compound, space group, case, theory, remark, result, experiment
InGaSb2, Cm, -, PBEsol, -, formation energy -0.08 eV atom⁻¹, -
Pb3SiGe4, "P3m1, #156", +1.5% [1-100] uniaxial strain, PBEsol, -, lattice constant a 4.361 Å; unit-cell edge length c 14.17 Å; crystal density 6.755 g/cm³; mean nearest-neighbour (NN) spacing 2.573 Å; smallest first-neighbour distance of germanium 2.446 Å; distance from Ge to its farthest first-shell neighbor 2.700 Å, -
ordered Ga0.75Al0.25P, "P3m1, #156", -2% [0001] uniaxial strain, PBEsol, -, theoretical direct band gap 1.257 eV, -
Ru, "Fm-3m, #225", -, PBE+rVV10L, -, N(E) within ~0.2 eV of EF 1.090 states/eV per atom; mean Fermi velocity ⟨vF⟩ 6.736 10⁵ m/s; G_VRH 196.1 GPa; Hill Young's modulus EH 488.3 GPa; single-crystal elastic constant C11 492.1 GPa; single-crystal elastic constant C12 233.2 GPa, "Ru (P63/mmc): shear modulus 172.6 GPa; Ru (hcp, P63/mmc): Young's modulus 413.8 GPa"
BiSb, "Fm-3m, #225", -, PBE+D4, -, volume 31.2 Å^3/atom, -
Li2ScTaIr4, "R-3m, #166", -, PBE, -, volume 14.8 Å^3/atom, -
Mg4CBr4, I4/mmm, at 3 GPa, PBE, doubtful, reciprocal of the direction-averaged inverse hole effective mass 0.415 m₀, -
HfZrTiN3, "P3m1, #156", -, PBEsol, -, volume 10.8 Å^3/atom, -
NbTe2, -, sheet, PBEsol, -, formation energy -0.41 eV atom⁻¹, -
In6P5Sb, "Cm, #8", -, PBEsol, -, volume 26.8 Å^3/atom, -
Gd2RhAs3, Pnma, -, PBE+U, -, magnetization M 0.00 μB per atom, -
rutile-type IrO2, -, +2% [001] uniaxial strain, LDA, -, N(E) within ~0.2 eV of EF 0.450 states/eV per atom; strain energy per atom 7.457 meV atom⁻¹; longitudinal stress in uniaxial tension (+) or compression (−) 11.58 GPa, -